Stillinger-Weber (force field) predicts that Cd2HgZnTe4 [P3m1] has a lowest optical phonon at the zone centre (negative if imaginary) of 31.00 cm⁻¹.
DFT-r2SCAN gives La3 Rb3 S3 Se1 Te2 [Cm] a lowest optical phonon at the zone centre (negative if imaginary) of 55.35 cm⁻¹, a mean electronic relative permittivity of 4.840 and a long-wavelength refractive index (mean over directions) of 2.200.
DFT-PBEsol predicts that Ag1 Zn3 [Cmmm] (on the lattice of Cd3Ag) has a lowest optical phonon at the zone centre (negative if imaginary) of 25.73 cm⁻¹.
Stillinger-Weber (force field) gives Cd1 Hg1 S3 Se1 Zn2 [Amm2] a lowest optical phonon at the zone centre (negative if imaginary) of 59.46 cm⁻¹.
DFT-PBEsol predicts that In4AlGaN6 [Pm] (+2% uniaxial strain along [100], other dimensions held) has a lowest optical phonon at the zone centre (negative if imaginary) of 78.02 cm⁻¹.
PET-MAD-S 1.6 (machine-learned potential) gives zinc-blende SiGe (+2.4% shear strain between [001] and [110]) a lowest optical phonon at the zone centre (negative if imaginary) of 408.5 cm⁻¹, a mean lattice thermal conductivity at 300 K of 128.3 W/(m K) and a mean lattice thermal conductivity at 300 K with a single isotope of each element of 184.9 W/(m K).
DFT-HSE06 gives pyrite-type silica a lowest optical phonon at the zone centre (negative if imaginary) of 344.1 cm⁻¹.
DFT-PBEsol gives Fe5 Ga2 Ni1 [I4/mmm] (-1% biaxial strain in the (100) plane) a lowest optical phonon at the zone centre (negative if imaginary) of 107.5 cm⁻¹.
SevenNet-0 (machine-learned potential) gives In1 Li1 S1 Se1 [I2_12_12_1] a lowest optical phonon at the zone centre (negative if imaginary) of 73.66 cm⁻¹.
MACE-MPA-0 (machine-learned potential) predicts that TiVAs [P4/nmm] has a lowest optical phonon at the zone centre (negative if imaginary) of 76.76 cm⁻¹.
DFT-PBEsol gives Cs1 S2 V1 [C2/c] (-2% uniaxial strain along [010]) a lowest optical phonon at the zone centre (negative if imaginary) of 45.20 cm⁻¹.
DFT-r2SCAN predicts that fluorite-type nickel disilicide (+2% uniaxial strain along [110]) has a lowest optical phonon at the zone centre (negative if imaginary) of 305.4 cm⁻¹, an electron-phonon coupling constant λ of 0.280 and an electrons' mean free path at 300 K of 13.85 nm.
DFT-r2SCAN gives Al1 Ga2 In1 P4 [I-42m] a lowest optical phonon at the zone centre (negative if imaginary) of 94.67 cm⁻¹.
DFT-r2SCAN gives Si7C [Cm] a lowest optical phonon at the zone centre (negative if imaginary) of 104.7 cm⁻¹.
HSE06+D3(BJ) gives Nb1 S2 Se2 Sn1 [P-3m1] a lowest optical phonon at the zone centre (negative if imaginary) of 38.08 cm⁻¹.
DFT-PBEsol predicts that V2WRh [P4/mmm] has a lowest optical phonon at the zone centre (negative if imaginary) of 134.3 cm⁻¹, a resistivity from phonons at 300 K (in the basal plane) of 52.04 μΩ cm, a resistivity from phonons at 300 K (along c) of 68.56 μΩ cm, an electron-phonon coupling constant λ of 1.027 and an electrons' mean free path at 300 K of 2.071 nm.